DFT results

B2 PdBe in Pm-3m
functional: r²SCAN
interband ε2 (3 eV): 9.3
interband ε2 (5 eV): 4.5